oxygen vacancy (V_O) in the vicinity of the SiO2/GaN(1-100) interface, d = 2.3 Å from interface 1 into a-SiO2, local coordination 2 × Si by HSE06 (remark: one site in one model; shallow levels aren't counted) => q(E_F = E_VBM), GaN 2 e, stable charge state for the Fermi level at the GaN conduction band minimum 0.00 e
N vacancy with 2 F atoms added near the interface between Si3N4 and the polar faces of GaN, interface 1 (Si3N4 on Ga-polar GaN(0001)), 1.4 Å into the GaN by TASK (remark: one site in one model; shallow levels aren't counted; the defect moves or rebonds away from this site; a charge that is stable in HSE06 wasn't tried in r2SCAN) => q(E_F = E_VBM), GaN 1 e, stable charge state for the Fermi level at the GaN conduction band minimum -1 e
Ca on Ga's site with added H near the interface of Al2O3 on GaN(0001), interface 1 (Al2O3 on Ga-polar GaN(0001)), 3.3 Å into the GaN by HSE06 (remark: one site in one model; shallow levels aren't counted; its depth differs with its charge) => q(E_F = E_VBM), GaN 2 e, stable charge state for the Fermi level at the GaN conduction band minimum 0.00 e